[r2SCAN+rVV10 shifted to the HSE06 gap] hexagonal BiSnK (No. 186): static refractive index n(0) = 3.90, high-frequency relative permittivity = 15.2, n at 589 nm = 4.29, birefringence Δn at long wavelengths = 0.411, optical birefringence at 589 nm = 1.761, photon energy at which the direct absorption coefficient reaches 1 μm⁻¹ = 0.25 eV
[r2SCAN+rVV10 shifted to the HSE06 gap] rhombohedral TaHSe2 (No. 160): static refractive index n(0) = 3.15, high-frequency relative permittivity = 9.95, n at 589 nm = 3.48, birefringence Δn at long wavelengths = 0.280, optical birefringence at 589 nm = 0.395, photon energy at which the direct absorption coefficient reaches 1 μm⁻¹ = 2.71 eV
[r2SCAN+rVV10 shifted to the HSE06 gap] TbHI2 (R3m): static refractive index n(0) = 2.32, high-frequency relative permittivity = 5.40, n at 589 nm = 2.43, birefringence Δn at long wavelengths = 0.025, optical birefringence at 589 nm = 0.040, reciprocal dispersive power = 16
[r2SCAN shifted to the HSE06 gap] orthorhombic Pu2HgLiO8 (No. 65): static refractive index n(0) = 3.43, high-frequency relative permittivity = 11.7, n at 589 nm = 2.68, birefringence Δn at long wavelengths = 2.724, optical birefringence at 589 nm = 0.537, photon energy at which the direct absorption coefficient reaches 1 μm⁻¹ = 0.74 eV
[r2SCAN+rVV10 shifted to the HSE06 gap] CaSbCl6 (C2/m): static refractive index n(0) = 2.37, high-frequency relative permittivity = 5.61, n at 589 nm = 1.92, birefringence Δn at long wavelengths = 0.523, optical birefringence at 589 nm = 0.230, photon energy at which the direct absorption coefficient reaches 1 μm⁻¹ = 0.96 eV
[r2SCAN+rVV10 shifted to the HSE06 gap] monoclinic PbSrBr4 (No. 10): static refractive index n(0) = 1.96, high-frequency relative permittivity = 3.85, n at 589 nm = 2.03, birefringence Δn at long wavelengths = 0.079, optical birefringence at 589 nm = 0.089, reciprocal dispersive power = 20
[r2SCAN shifted to the HSE06 gap + spin-orbit coupling] orthorhombic Bi2O6Se (No. 68): static refractive index n(0) = 2.27, high-frequency relative permittivity = 5.14, n at 589 nm = 2.36, birefringence Δn at long wavelengths = 0.055, optical birefringence at 589 nm = 0.067, reciprocal dispersive power = 19
[r2SCAN shifted to the HSE06 gap] trigonal InCu2LaO4 (No. 164): static refractive index n(0) = 2.09, high-frequency relative permittivity = 4.36, n at 589 nm = 2.20, birefringence Δn at long wavelengths = 0.133, optical birefringence at 589 nm = 0.197, photon energy at which the direct absorption coefficient reaches 1 μm⁻¹ = 2.36 eV